[DFT (r2SCAN)] HfTi₂Pd₄As₄ [No. 6]: DOS(EF) (with SOC) = 0.14 per eV per atom
[DFT (r2SCAN)] Rb₃NaIr₂O₉ [No. 194]: DOS(EF) (with SOC) = 0.48 per eV per atom, spin-orbit-corrected cohesive energy E_coh = 4.02 eV/atom
[DFT (r2SCAN)] Ti6IrGa [Pm-3]: DOS(EF) (with SOC) = 0.67 per eV per atom
[DFT (r2SCAN)] HfZrNb14 [Cmmm]: DOS(EF) (with SOC) = 1.41 per eV per atom, spin-orbit-corrected cohesive energy E_coh = 6.25 eV/atom
[DFT (r2SCAN)] Zr₂Ni₂IrPtAl₂ [No. 115]: DOS(EF) (with SOC) = 0.36 per eV per atom, spin-orbit-corrected cohesive energy E_coh = 5.70 eV/atom
[DFT (r2SCAN)] TaCoP₂ [No. 62]: DOS(EF) (with SOC) = 0.43 per eV per atom, spin-orbit-corrected cohesive energy E_coh = 5.45 eV/atom
[DFT (r2SCAN)] Ta₈VGa₂ [No. 12]: DOS(EF) (with SOC) = 0.81 per eV per atom
[DFT (r2SCAN)] Cr₂PdPt₉ [No. 123]: DOS(EF) (with SOC) = 1.24 per eV per atom
[r2SCAN+rVV10] Pd₂SbTe₂ [No. 194]: DOS(EF) (with SOC) = 0.43 per eV per atom
[DFT (r2SCAN)] ScPt2Sn2 [P21/m]: DOS(EF) (with SOC) = 0.37 per eV per atom
[DFT (r2SCAN)] ErNiSn [No. 62]: DOS(EF) (with SOC) = 0.50 per eV per atom
[DFT (r2SCAN)] ZrIr₄Zn₂Ge [No. 123]: DOS(EF) (with SOC) = 0.23 per eV per atom
[DFT (r2SCAN)] Nb₂V₄Au₃C₃ [No. 15]: DOS(EF) (with SOC) = 0.71 per eV per atom
[DFT (r2SCAN)] ordered Ag₂Te₀.₅Se₀.₅ [No. 15]: DOS(EF) (with SOC) = 0.03 per eV per atom
[r2SCAN+rVV10] PuAuBi2 [P4/nmm]: DOS(EF) (with SOC) = 0.83 per eV per atom
[r2SCAN+rVV10] Y₆BiP₄ [No. 63]: DOS(EF) (with SOC) = 0.35 per eV per atom
[DFT (r2SCAN)] Ti₂Ta₃Al₃ [No. 47]: DOS(EF) (with SOC) = 0.74 per eV per atom, spin-orbit-corrected cohesive energy E_coh = 5.60 eV/atom
[DFT (r2SCAN)] Au₃In [No. 221]: DOS(EF) (with SOC) = 0.30 per eV per atom
[DFT (r2SCAN)] La₄Ir₃Cu [No. 25]: DOS(EF) (with SOC) = 0.60 per eV per atom, spin-orbit-corrected cohesive energy E_coh = 5.43 eV/atom
[r2SCAN+rVV10] SrCuThSe₄ [No. 11]: DOS(EF) (with SOC) = 0.08 per eV per atom
[DFT (r2SCAN)] MnPd₈Te₂ [No. 12]: DOS(EF) (with SOC) = 0.39 per eV per atom
[r2SCAN+rVV10] La₄SnAs₂Se [No. 10]: DOS(EF) (with SOC) = 0.20 per eV per atom
[DFT (r2SCAN)] CeThPu2N4 [P2/m]: DOS(EF) (with SOC) = 0.52 per eV per atom
[DFT (r2SCAN)] HgCr₄Se₈ [No. 216]: DOS(EF) (with SOC) = 0.23 per eV per atom
[DFT (r2SCAN)] CrPd₃Pt₁₂ [No. 123]: DOS(EF) (with SOC) = 1.55 per eV per atom
[DFT (r2SCAN)] MgGaSn [I4mm]: DOS(EF) (with SOC) = 0.41 per eV per atom
[DFT (r2SCAN)] Hf2Fe2Ge2C [C2/m]: DOS(EF) (with SOC) = 0.27 per eV per atom
[DFT (r2SCAN)] AmMg₂H₆ [No. 123]: DOS(EF) (with SOC) = 0.04 per eV per atom
[DFT (r2SCAN)] TiNbNiAu [No. 99]: DOS(EF) (with SOC) = 0.50 per eV per atom
[DFT (r2SCAN)] La2Ir4GaSb3 [P-4m2]: DOS(EF) (with SOC) = 0.56 per eV per atom
[DFT (r2SCAN)] HfCuB [No. 63]: DOS(EF) (with SOC) = 0.23 per eV per atom, spin-orbit-corrected cohesive energy E_coh = 5.97 eV/atom
[DFT (r2SCAN)] Fe₅Sb₂ [No. 72]: DOS(EF) (with SOC) = 0.48 per eV per atom